Calculations on the reaction cyclo[CH2CH2CHCHCH2CHCHCH]* + O* → cyclo[CH2CHCHCH2CHCHCHCH]* + OH* on Rh(100) with optB88-vdW//rev-vdW-DF2 (remark: the same calculation in rev-vdW-DF2 missed its lab check) yield a barrier height from the separately adsorbed reactants of 0.84 eV.

With rev-vdW-DF2, we obtain for the reaction Mo(CH2CHCH2)Cp(CO)2* + O* → MoCp(CO)2* + CH2CH(CH2)O* on Mo(321) (remark: this method missed its lab check; an adsorbate's ring lies on the surface, and has nearly left its metal; the path may rise further; the barrier may be far too high, as the path may not begin at the reactant's lowest pose; only an estimate, as no saddle converged) a barrier height from the separately adsorbed reactants of 1.79 eV.

Calculations on the reaction Al(CH3CH(CH2)CH3)3I* + Cu* → Al(CH3CH(CH2)CH3)2I* + Cu(CH3CH(CH2)CH3)* on Al/Cu-terminated η2-CuAl(001) (axes b < c < a) with RPBE//rev-vdW-DF2 (remark: DFT didn't follow the whole path) yield a barrier height from the separately adsorbed reactants of 0.73 eV.

With optB88-vdW//rev-vdW-DF2, we obtain for the reaction Cu(CH3)* + H* → Cu* + CH4* on Al/Cu-terminated θ-CuAl2(101) (remark: the same calculation in rev-vdW-DF2 missed its lab check) a barrier height from the separately adsorbed reactants of 1.20 eV.

With optB88-vdW//rev-vdW-DF2, we obtain for adsorbed Hf(CH$_{3}$O) reacting with adsorbed H to give adsorbed Hf and adsorbed CH$_{3}$OH on Si-terminated HfSi(210) (axes b < c < a) (remark: the same calculation in rev-vdW-DF2 missed its lab check; the saddle is only one stage's, and another may be higher; the barrier may be too low, as DFT didn't follow the whole path; DFT didn't follow the whole path) a barrier height from the separately adsorbed reactants of 2.39 eV.

With r2SCAN+rVV10//rev-vdW-DF2, we obtain for the reaction IrCp(CO)2* + O* → IrCp(CO)* + CO2* on Ir(111) precovered with 5.0 O per nm² (1.61 nm² cell) (remark: the same calculation in rev-vdW-DF2 missed its lab check on clean surfaces' barriers; an adsorbate's ring lies on the surface, and has nearly left its metal) a barrier height from the separately adsorbed reactants of 1.87 eV.

Calculations on the reaction Ni(tmeda)Cl* + AlH3Cl* → NiH(tmeda)Cl* + AlH2Cl* on Al-terminated Ni2Al3(10-11) (tmeda: tetramethylethylenediamine) with optB88-vdW//rev-vdW-DF2 (remark: the same calculation in rev-vdW-DF2 missed its lab check; the barrier may be far too high, as the path may not begin at the reactant's lowest pose; only an estimate, as no saddle converged) yield a barrier height from the separately adsorbed reactants of 0.54 eV.

Calculations on the reaction Ru(acac)2(CO)2* + H* → Ru(acac)(CO)2* + Hacac* on Al-terminated RuAl(100) precovered with 11.2 H per nm² (1.61 nm² cell, Hacac: acetylacetone (enol), acac: acetylacetonate) with rev-vdW-DF2 (remark: this method missed its lab check on clean surfaces' barriers; the barrier may be too low, as DFT didn't follow the whole path; DFT didn't follow the whole path) yield a barrier height from the separately adsorbed reactants of 2.21 eV.

With optB88-vdW//rev-vdW-DF2, we obtain for the reaction CH3C(CH3)O* + O* → CH3C(CH2)O* + OH* on W(110) (remark: the same calculation in rev-vdW-DF2 missed its lab check) a barrier height from the separately adsorbed reactants of 1.40 eV.

With optB88-vdW//rev-vdW-DF2, we obtain for the reaction Hf(NH)I2* + H* → Hf(NH)I* + HI* on Hf/N-terminated HfN(100) (remark: the same calculation in rev-vdW-DF2 missed its lab check; a lower minimum lies just before the saddle; the saddle is mainly another motion than the bond's breaking; a reactant or product has no intact minimum) a barrier height from the separately adsorbed reactants of 3.02 eV.

Calculations on Co(tmeda)Cl$_{2}$(ads) + Al(ads) → Co(tmeda)Cl(ads) + AlCl(ads) on Co(0001) (tmeda: tetramethylethylenediamine) with rev-vdW-DF2 (remark: this method missed its lab check; a bond is so stretched that an adsorbate may be little more than its pieces; only an estimate, as no saddle converged) yield a barrier height from the separately adsorbed reactants of 0.05 eV.

With optB88-vdW//rev-vdW-DF2, we obtain for the reaction Ni(CH2CHCH2)(Cp)* + H* → Ni(CH2CHCH2)* + CpH* on Ni/Si-terminated NiSi(111) precovered with 2.6 H per nm² (1.16 nm² cell) (remark: the same calculation in rev-vdW-DF2 missed its lab check on clean surfaces' barriers; the layer rearranges into a higher form than its reference, and a lower one may exist; DFT didn't follow the whole path) a barrier height from the separately adsorbed reactants of 0.93 eV.